Simulation summary

Calculations on a defect pair of a substitutional aluminum atom and a chromium interstitial in elemental silicon (charge +1, spin 2, about Cs symmetry, nucleus: Si with 4 Si at 2.33 to 2.36 Å, 4.86 Å from the atom with the most spin, mean of 2 alike) with r2SCAN on HSE06 geometries (remark: the isotropic part lacks core polarization) yield an isotropic part of the ²⁹Si hyperfine tensor of -6.03 MHz and a ²⁹Si anisotropic hyperfine parameter b (with A∥ = a + 2b) of -0.36 MHz.
Calculations on a defect pair of aluminum incorporated on the silicon sublattice and an oxygen interstitial in β-trisilicon tetranitride (space group P6_3/m, hexagonal) (charge 0, spin 1/2, about C1 symmetry, nucleus: Si with 4 N at 1.72 to 1.74 Å, 3.07 Å from the atom with the most spin) with r2SCAN on HSE06 geometries (remark: the isotropic part lacks core polarization) yield an isotropic part of the ²⁹Si hyperfine tensor of 13.0 MHz and a ²⁹Si anisotropic hyperfine parameter b (with A∥ = a + 2b) of -0.28 MHz.
With PBEsol on HSE06 geometries, we obtain for oxygen incorporated on the carbon sublattice in 3C-carborundum (space group F-43m, cubic) (3C polytype, charge +1, spin 1/2, about Td symmetry, nucleus: Si with 3 C at 1.84 Å and 1 O at 2.02 Å, with the most spin, mean of 4 alike) (remark: the cell is far too small for this state; the isotropic part lacks core polarization) an isotropic part of the ²⁹Si hyperfine tensor of -7.16 MHz and a ²⁹Si anisotropic hyperfine parameter b (with A∥ = a + 2b) of -4.76 MHz.
With DD-PBE0 on HSE06 geometries, we obtain for N on O's site next to interstitial F in alpha-quartz SiO2 (space group P3221) (charge +1, spin 1/2, about C1 symmetry, nucleus: Si with 3 O at 1.58 to 1.59 Å and 1 N at 1.85 Å, 1.85 Å from the atom with the most spin) (remark: the isotropic part lacks core polarization) an isotropic part of the ²⁹Si hyperfine tensor of 25.5 MHz and a ²⁹Si anisotropic hyperfine parameter b (with A∥ = a + 2b) of 0.37 MHz.